Crystal & Case & Method & Remark & O–Si bond length [Å] & O–Si bond length to the adsorbate [Å] \\
\hline
(101) surface of α-cristobalite SiO2 with a single-silanol density of 4.9 nm⁻² & surface O atom (bonded to Si, and to Si of the adsorbate; 0.3 Å below the adsorbate-free surface's top heavy atom) beside the adsorbed product of the step O-SiH3* + N2H4 → O-SiH2(NHNH2)* + H2 (earlier: SiH3(NiPr2) binds at O-H and loses NiPr2 as HNiPr2), coverage 0.61 per nm² & r2SCAN+rVV10 & the product may have lower forms & 1.60 & 1.63 \\